DFT results

Formula & Space group & System & Theory & Remark & Result \\
\hline
AgTeO4 & P-1 & - & r2SCAN & - & energy above hull 72 meV/atom; cohesive energy 3.40 eV/atom; density 6.28 g/cm³; formation energy with spin-orbit coupling -0.641 eV/atom \\
ordered MgTe₀.₈Se₀.₂ & P3m1 & - & r²SCAN+rVV10 & - & electron density of states mass 0.37 m_e; effective density of conduction states at 300 K 5.6e+18 per cm³; distance to the next conduction band 0.51 eV; hole mass 1.5 m_e; hole density of states mass 1.8 m_e; effective density of valence states at 300 K 6.2e+19 per cm³ \\
Zr₃Co₂Ir intermetallic & Cmmm & - & r2SCAN & - & volume 17 Å³/atom \\
yttrium palladium oxide (Y₂PdO₄) & Pbca & - & r²SCAN + SOC & - & valence spin splitting 0.00 meV; valence spin splitting coefficient α 0.00 eV Å; conduction spin splitting 0.00 meV; conduction spin splitting coefficient α 0.00 eV Å \\
YbAuSn intermetallic & Imm2 & tin-119 Mössbauer spectra & r2SCAN & - & mean isomer shift against CaSnO3 or SnO2 1.78 mm/s \\
Pd₄Au₃Al intermetallic & I4/mmm & - & r2SCAN & metallic, and in good metals electrons carry most of the heat & electronic thermal conductivity by Wiedemann Franz at 300 K 110 W/(m K); bulk over shear modulus 3.90; longitudinal sound speed 4.06 km/s; transverse sound speed 1.78 km/s; mean sound speed 2.01 km/s; Debye temperature 239 K; minimum lattice thermal conductivity 0.68 W/(m K) \\
C16H22CuN4O10 & P-1 & - & HSE06 & - & sizes of the largest moments within atomic spheres (Cu) 0.77 μB \\
ZrCuSn₂ intermetallic & P4/nmm & - & r2SCAN & - & field gradient Vzz (Zr) -2.42 ×10²¹ V/m²; field gradient's asymmetry (Zr) 0.00; quadrupole coupling size (Zr) 10.3 MHz; highest NQR line (Zr) 3.09 MHz; field gradient Vzz (Cu) -0.19 ×10²¹ V/m²; field gradient's asymmetry (Cu) 0.00 \\
barium lanthanum gallium oxide (Ba₆La₂Ga₄O₁₅) & Cc & - & r2SCAN & - & mean Bader charge (Ba) 1.56 e; mean Bader charge (La) 2.13 e; mean Bader charge (Ga) 1.84 e; mean Bader charge (O) -1.40 e \\
LaFeO₂(O₂) & P1̄ & - & r²SCAN+U shifted to the HSE06 gap & - & refractive index at long wavelengths 2.09; electronic permittivity 4.39; refractive index at 589 nm 2.17; birefringence at long wavelengths 0.216; birefringence at 589 nm 0.274; Abbe number 19 \\
Pd6Ag5Bi & Cmmm & - & r2SCAN & - & plasma frequency 4.40 eV; rms Fermi velocity 6.60 ×10⁵ m/s; resistivity times mean free path 18.0 ×10⁻¹⁶ Ω m²; lowest plasma frequency 3.73 eV; highest plasma frequency 5.01 eV; resistivity times mean free path along best axis 14.9 ×10⁻¹⁶ Ω m² \\
Er₂OBr₃ & C2/m & - & r²SCAN+rVV10 & - & electrons per atom (filled shells, Er 5d) 1.5; band centre from the valence band top (filled shells, Er 5d) -4.54 eV; electrons per atom (filled shells, O 2p) 4.9; band centre from the valence band top (filled shells, O 2p) -5.88 eV; electrons per atom (filled shells, Br 4p) 5.3; band centre from the valence band top (filled shells, Br 4p) -4.83 eV \\
TiGe2F8 & C2/m & - & r²SCAN+U+rVV10 & - & mean Bader basin volume (Ti) 6.5 Å³; mean Bader basin volume (Ge) 16.6 Å³; mean Bader basin volume (F) 14.5 Å³ \\
sodium indium gallium oxide (Na₄In₃GaO₈) & R3̄m & - & r²SCAN shifted to the HSE06 gap & - & onset of direct absorption at 1 per μm 4.23 eV; computed onset above band gap 0.48 eV; onset of direct absorption at 10 per μm 4.71 eV; direct absorption at 589 nm 0.00 per μm; efficiency of an ideal solar cell 0.5 μm thick by direct absorption 0.0 % \\
HfNbMnCo intermetallic & F4̄3m & - & r2SCAN & - & electrons per atom (filled shells, Co 3d) 7.7; band centre from the Fermi level (filled shells, Co 3d) -2.41 eV \\
BaCuSi2P3 & P21/m & - & r2SCAN & - & hole mass (at 28° from c) 0.40 m_e; hole mass (along b) 0.48 m_e; hole mass (at 28° from the normal to the bc plane) 2.4 m_e \\
Ti3AsTe3 & P63/m & - & r²SCAN+rVV10 & - & electrons per atom (filled shells, Ti 3d) 2.9; band centre from the Fermi level (filled shells, Ti 3d) -2.11 eV; electrons per atom (filled shells, As 4s) 1.6; band centre from the Fermi level (filled shells, As 4s) -11.36 eV; electrons per atom (filled shells, As 4p) 3.9; band centre from the Fermi level (filled shells, As 4p) -3.46 eV \\
magnesium gallium sulfide (Mg₂Ga₂S₅) & P3̄m1 & - & r²SCAN+rVV10 & - & bulk modulus 47 GPa \\
KRhHCl₆ & P1 & - & r²SCAN+rVV10 & - & energy above hull 71 meV/atom; cohesive energy 2.92 eV/atom; density 2.76 g/cm³ \\
MnPd₄Au₂ intermetallic & P1 & - & r2SCAN & - & electrons per atom (filled shells, Mn 3d) 5.4; band centre from the Fermi level (filled shells, Mn 3d) -3.14 eV; electrons per atom (filled shells, Pd 4d) 9.4; band centre from the Fermi level (filled shells, Pd 4d) -2.35 eV; electrons per atom (filled shells, Au 5d) 9.7; band centre from the Fermi level (filled shells, Au 5d) -4.33 eV \\
C₁₁H₇ClO₃ & P1̄ & - & r²SCAN+rVV10 & - & electron density of states mass 6.4 m_e; effective density of conduction states at 300 K 4.1e+20 per cm³; distance to the next conduction band 0.10 eV; hole mass 7.9 m_e; hole density of states mass 11 m_e; effective density of valence states at 300 K 9.3e+20 per cm³ \\
titanium rhodium iridium arsenide (Ti₂RhIrAs₂) & Pm & - & r²SCAN + SOC & - & valence spin splitting 0.00 meV; conduction spin splitting 0.00 meV \\
Tl₂Ti(IO₃)₆ & R3̄ & - & r2SCAN & - & elastic constant (C11) 67.8 GPa; elastic constant (C12) 21.4 GPa; elastic constant (C13) 10.2 GPa; elastic constant (C33) 53.4 GPa; elastic constant (C44) 18.3 GPa; elastic constant (C14) -0.8 GPa \\
NiCoP₂S₆ & C2 & - & r²SCAN+rVV10 & - & volume 19 Å³/atom \\